DFT results

CdMg3O8Sn2 (Imm2), neutral Cd-on-Mg antisite (Cd_Mg) (6-fold site), 28-atom cell, from the pure elements by GGA-PBEsol → E_form 3.80 eV
potassium tantalate (KTaO3) (R-3), (11-20) facet, 10.9 Å film by r2SCAN+rVV10 → CBM depth below vacuum 1.95 eV
As3Ga2In2P (C2) by GAM → theoretical HOMO-LUMO gap 0.024 eV
Zr3Nb2MoN6 (P-6m2) by rev-vdW-DF2 → near-Fermi-level density of states (DOS, window half-width ≈ 0.4 eV) 0.445 states/eV per atom
Rb2LiTiCl6 (P-3m1), (10-10) surface, 12.1 Å film by SOGGA (remark: doubtful: it includes the strain energy of another functional's geometry) → surface formation energy 0.10 J m⁻²
SiSrZn (P6_3/mmc), (11-20) facet, 6.4 Å film by r2SCAN meta-GGA → surface formation energy 1.12 J m⁻²
Pd2Te3 (R-3), (11-20) facet, 10.6 Å film by r2SCAN+D3(BJ)+SOC → theoretical energy gap 0.00 eV
Ta5W2CN6 (P3m1), Nb substituting for Ta (site 3 of 5), 20% Nb by AM05 → near-Fermi-level density of states (DOS, window half-width ≈ 0.4 eV) 0.306 states/eV per atom
thallium fluoride (TlF) (Pbcm), free-standing 2D crystal, 2 layers by rev-vdW-DF2 → energy of cleavage 0.24 J m⁻²
Ge8S3Se4Te (Cm), neutral Ge vacancy (site 2 of 8), 48-atom cell by mBEEF → theoretical widest gap in the density of states around EF 0.461 eV, theoretical HOMO-LUMO gap 0.000 eV
C3Ge2N3Zr8 (P-3m1), neutral Zr-site vacancy (V_Zr) (next to 6 N), 48-atom cell, from the pure elements by GGA-PBEsol → E_form 3.87 eV
Hf5In2 (C2/m), (100) facet, 6.3 Å film by GGA-PBEsol → average nearest-neighbor distance ⟨dNN⟩ 2.961 Å, film thickness t from the outermost nuclear positions 4.953 Å, minimum interatomic distance 2.896 Å
Pt4Rh4Ru, (100)-oriented film, about 8 Å thick (on the ordered crystal's own axes) by GGA-PBEsol → near-Fermi-level density of states (DOS, window half-width ≈ 0.2 eV) 1.525 states/eV per atom
CrN5Nb4 (I4/m) by r2SCAN+rVV10 → near-Fermi-level density of states (DOS, window half-width ≈ 0.2 eV) 0.368 states/eV per atom, spin polarization P close to the Fermi level 20.84 %, largest local magnetic moment (spin contribution) 2.539 μ_B
Co5Ag3 (P3m1) by PET-OMat-S (machine-learned potential) → bulk modulus B0 137 GPa
PdNi4S8 (F-43m) by PBEsol+DMFT → maximum dynamically screened moment of a d shell in the paramagnetic state 0.073 μ_B, highest instantaneous on-site magnetic moment of the d electrons 1.113 μ_B, m*/m_band 1.108